Simulation summary

* Ga3Al3As5P (space group P3m1): PET-OMat-S (machine-learned potential) (remark: without LO-TO splitting) highest phonon wavenumber at q = 0 (without LO–TO splitting) 390 1/cm